At the LDA+SOC level, tetragonal Pb₂FeNbO₆ (space group P4/mmm, No. 123) shows a net magnetic moment μ of 0.33 μB/atom.